DFT results

Formula & Symmetry & Theory & Remark & Result \\
\hline
EuInBr$_{3}$ & Cmcm, No. 63 & r2SCAN+U & - & average spin moment per Eu atom including induced moments 6.97 μB \\
Na2Ni2TiS4 & C2/m & DFT-r2SCAN & - & average spin moment per Ni atom including induced moments 0.91 μB; average spin moment per Ti atom including induced moments 0.20 μB \\
rhodium pentafluoride (RhF$_{5}$) & C2/c, No. 15 & r2SCAN+rVV10 & Some of its fitted couplings may be false, so none of these values can be relied on & average spin moment per Rh atom including induced moments 2 μB \\
ScMnAl$_{5}$ & P4/mmm, No. 123 & DFT-r2SCAN & With all its spins parallel, the crystal lies 12 meV per spin above this order in r2SCAN, which is far less than in the model. So its spins don't follow the model, and none of these values can be relied on & average spin moment per Mn atom including induced moments 2.36 μB \\
La$_{2}$FeIr$_{3}$P$_{4}$ & P$\bar{4}$m2, No. 115 & DFT-r2SCAN & - & average spin moment per Fe atom including induced moments 2.67 μB \\
NbV$_{2}$Al$_{2}$ & C2/m, No. 12 & DFT-r2SCAN & With all its spins parallel, the crystal lies 3.5 meV per spin above this order in r2SCAN, which is far less than in the model. So its spins don't follow the model, and none of these values can be relied on & average spin moment per V atom including induced moments 0.45 μB \\
CuN$_{2}$F$_{2}$ & C2/m, No. 12 & r2SCAN+rVV10 & - & average spin moment per Cu atom including induced moments 1 μB \\
Li$_{2}$WF$_{6}$ & P4$_{2}$/mnm, No. 136 & r2SCAN+U & - & average spin moment per W atom including induced moments 2 μB \\